Calculated properties

Within SCAN, Cu2GeTe3 (Cm) is found to have a DOS within ~0.4 eV of EF of 0.207 states/eV per atom.
Within PBEsol, Ga2Sb (P63/mmc) is found to have a DOS within ~0.4 eV of EF of 0.349 states/eV per atom and a maximum phonon frequency at Γ (simulation cell) of 145.3 cm⁻¹.